DFT results

2H-WSe2 (P63/mmc) by HSE06 => band gap of a free layer in HSE06 2.15 eV
BiGeTe3 (P-31m) by HSE06 => band gap of a free layer in HSE06 1.63 eV
Sb2Te2S (R-3m) by the single-layer tool (HSE06, on r²SCAN+D4's structure) => band gap of a free layer in HSE06 1.14 eV
beta-GaTe by the single-layer tool (HSE06, on r²SCAN+D3's structure) => band gap of a free layer in HSE06 2.24 eV
Mg2In2Se5 (P-3m1) by the single-layer tool (HSE06, on r²SCAN+rVV10's structure) => band gap of a free layer in HSE06 1.78 eV
Bi2OSe2 (P4/nmm) by the single-layer tool (HSE06, on r²SCAN+rVV10's structure) => band gap of a free layer in HSE06 1.26 eV
tetradymite-type Sb2Te2Se by the single-layer tool (HSE06, on r²SCAN+D4's structure) => band gap of a free layer in HSE06 1.02 eV
As2Te2Se (R-3m) by HSE06 => band gap of a free layer in HSE06 1.22 eV
Bi2SnTe4 (R-3m) by HSE06 => band gap of a free layer in HSE06 1.11 eV